Cs2Be3S4 (Ibam) was studied in hybrid DFT (HSE06), where its computed band gap equals 3.94 eV. Bi4GeS7 (Cm) was studied in r2SCAN+rVV10, where its mean electron mass equals 0.27 m_e. V2Mn3CoSi2 (R3m) was studied in DFT (r2SCAN), where its nearest neighbours (V–Mn) equals 2.36 Å, its nearest neighbours (Mn–Si) equals 2.40 Å and its nearest neighbours (Co–Si) equals 2.43 Å. Within r2SCAN+rVV10, ZnHCl (P2_1/c) is found to have a hole mass (along b) of 2.1 m_e, a hole mass (at 16° from c) of 2.1 m_e and a hole mass (at 16° from the normal to the bc plane) of 4.5 m_e. Within DFT (r2SCAN), Ti2Ta3W (P-1) is found to have a shear modulus of 69.3 GPa, a Young's modulus of 184 GPa, a Poisson ratio of 0.33, a density of 13.2 g/cm³, a hydrostatic bulk modulus of 182 GPa and a universal anisotropy index of 0.09. Within hybrid DFT (HSE06), NaTl2PuF6 (C2/m) is found to have a computed band gap of 2.28 eV. Within r2SCAN+rVV10, ZrSe5 (Cmcm) is found to have a field gradient Vzz (Zr) of -1.88 ×10²¹ V/m², a field gradient's asymmetry (Zr) of 0.48, a quadrupole coupling size (Zr) of 8.00 MHz and a highest NQR line (Zr) of 2.30 MHz. Within DFT (r2SCAN), LaCoPdAs2 (P4/nmm) is found to have a band centre from the Fermi level (filled shells, Pd 4d) of -3.12 eV, an electrons per atom (filled shells, As 4s) of 1.5, a band centre from the Fermi level (filled shells, As 4s) of -11.55 eV, an electrons per atom (filled shells, As 4p) of 3.6 and a band centre from the Fermi level (filled shells, As 4p) of -3.83 eV. V3Mo2 (R-3m) was studied in DFT (r2SCAN), where its shear modulus equals 70.3 GPa, its Young's modulus equals 191 GPa, its Poisson ratio equals 0.36, its density equals 8.11 g/cm³, its hydrostatic bulk modulus equals 224 GPa and its universal anisotropy index equals 0.89. Within DFT (r2SCAN), LaIr6Ge3Si (P-6m2) is found to have a reflectance (450 nm) of 47 %, a reflectance (550 nm) of 49 %, a reflectance (633 nm) of 48 % and a reflectance (650 nm) of 48 %. C12H19BO3 (P-1) was studied in r2SCAN+SOC, where its valence spin splitting equals 0.00 meV, its valence spin splitting coefficient α equals 0.00 eV Å, its conduction spin splitting equals 0.00 meV and its conduction spin splitting coefficient α equals 0.00 eV Å. Within DFT (r2SCAN), MgTiPdAu (F-43m) is found to have a wavelength (dip in reflectance) of 530 nm and a reflectance (dip in reflectance) of 39 %.